First-principles data

When the Bi_P defect in Ba3Zn3P2TeO14 [P321, trigonal] (1 of 4 replaced) is calculated with DFT-PBE, the calculated widest gap near the Fermi level is 1.494 eV and the calculated gap between filled and empty levels is 1.272 eV. We ran PBE+D3(BJ) on the (11-20) surface of ZnSiP2 [P3m1, trigonal] (7.5 Å thick layer) and found that its calculated smallest direct gap is 0.970 eV. In experiments on bulk ZnSiP2 (chalcopyrite, I-42d), the smallest direct gap is 2.96 eV (298 K, at Gamma). We ran optB88-vdW on LiSi2N3 [Cmc21] and found that its formation energy is -1.4 eV per atom. We ran PET-OMat-S (machine-learned potential) on ordered Sn0.25Si0.75 [Cm, monoclinic] and found that its volume is 24 Å³ per atom.